InGaZnO4 (P2/m), N on O's site next to a vacancy of Zn, with its cations ordered, on the O site with 2 Ga + 2 Zn neighbours at a mean 1.99 Å, net spin 2 μB at charge +1 and 1 μB at charge 0; HSE06 + one-dimensional multiphonon theory (remark: one charge is never the lowest (negative U); such values missed their lab check badly, and real capture can be far faster); direct non-radiative multiphonon capture cross-section for holes at 300 K, defect initially in charge state 0: 3.1e-19 cm²; direct non-radiative multiphonon capture cross-section for holes at 150 K, defect initially in charge state 0: 9.9e-20 cm²; direct non-radiative multiphonon capture cross-section for holes at 450 K, defect initially in charge state 0: 8.8e-19 cm²; Cp (300 K, direct multiphonon capture, defect charge q = 0 before capture): 2.6e-12 cm³/s; apparent activation energy Eσ for hole capture at charge 0, from the cross-section near 300 K: 0.06 eV
hydrogen-passivated Ge(100)-2×1 surface with one hydrogen atom on each dimer atom, etch step (*Ge)Ge(OH)3 + H2O(g) → *GeH + Ge(OH)4(g) (H2O breaking the last Ge-Ge back bond; once the site has reacted with 2 H2O), computational cell spanning 1.28 nm² in the surface plane; rev-vdW-DF2//r2SCAN+rVV10 (remark: r2SCAN+rVV10 missed its lab check on barriers; may include the relief of strain in an etched pit); activation energy of the reverse reaction starting from the adsorbed products: 1.23 eV
reaction Cu(hfac)(cod)* → Cu(hfac)* + cod* on Al-terminated θ-CuAl2(001) precovered with 15.9 Al per nm², 1.83 nm² cell, cod: 1,5-cyclooctadiene, hfac: hexafluoroacetylacetonate; harmonic transition-state theory on rev-vdW-DF2 (remark: this method missed its lab check on clean surfaces' barriers; the surface itself rearranges; the saddle has no imaginary mode on a rigid slab; may be too fast, as any rise to the separated fragments isn't counted); log10 of the forward rate constant in s⁻¹ at 200 °C: 6.9; log10 of the forward rate constant in s⁻¹ at 300 °C: 7.9; log10 of the forward rate constant in s⁻¹ at 400 °C: 8.7
clean InP(110) surface, W atom (in F5W; bonded to 5 F, and to P of the surface) of the adsorbed product of the step WF6 → WF5* + F*, adsorbed at a surface density of 0.68 × 10¹⁴ per cm²; r2SCAN on r2SCAN+rVV10 geometries (remark: the product may have lower forms); Bader charge on W in the ground state: 2.97 e